Computed values

Zr₂Rh₂Ag (P4/mbm), Nb on the Zr site, site fraction 1/12 | HSE06 | electronic density of states near the Fermi level (within about 0.4 eV) 0.509 states/eV per atom
ScRh4 (C2/m), La substituting for Sc, 1 in 6 | PBEsol | electronic density of states near the Fermi level (within about 0.4 eV) 1.086 states/eV per atom
Sc₂Ni₅Cu₅ (Pmmm), Ti on the Sc site (next to 10 Cu and 8 Ni), site fraction 1/4 | HSE06 | electronic density of states near the Fermi level (within about 0.4 eV) 0.486 states/eV per atom
Nb₄AlSiC₂ (P6̄m2), Ge on the Si site, site fraction 1/4 | r²SCAN | electronic density of states near the Fermi level (within about 0.4 eV) 0.370 states/eV per atom
HfFe₆Ga₆ (Immm), neutral Ga-site vacancy (site 1 of 3), cell size N_atoms = 26 | HSE06 | electronic density of states near the Fermi level (within about 0.4 eV) 0.326 states/eV per atom | spin polarization near EF -11.14 % | total magnetic moment per cell 29.67 μ_B | largest on-site spin moment 2.903 μ_B
MgLa₂Si₂ (P4/mbm), Ce on the La site, site fraction 1/12 | LDA | electronic density of states near the Fermi level (within about 0.4 eV) 0.877 states/eV per atom | total magnetic moment per cell 0.002 μ_B | largest on-site spin moment 0.005 μ_B
BaZnIn3 (I4mm), Al substituting for Zn, 1 in 5 | PBEsol | electronic density of states near the Fermi level (within about 0.4 eV) 0.340 states/eV per atom
Pt2BiSb (P-6m2), neutral Bi-on-Sb antisite, 32-atom cell | r²SCAN | electronic density of states near the Fermi level (within about 0.4 eV) 0.471 states/eV per atom
Fr₂KCdF₆ (I4/m), O on the F site (site 1 of 2), site fraction 1/18 | r²SCAN (remark: doubtful: the average over energy may be far from the value at the Fermi level itself, and can even change the other way) | electronic density of states near the Fermi level (within about 0.4 eV) 0.611 states/eV per atom
Ca₂Zn₃Ga₄Si (P4̄m2) | r²SCAN | electronic density of states near the Fermi level (within about 0.4 eV) 0.229 states/eV per atom
ZrNb2N3 (P-6m2) | AM05 | electronic density of states near the Fermi level (within about 0.4 eV) 0.305 states/eV per atom
BaMoO₃ (P6₃/mmc), Sb on the Mo site, site fraction 1/8 | BEEF-vdW | electronic density of states near the Fermi level (within about 0.4 eV) 0.420 states/eV per atom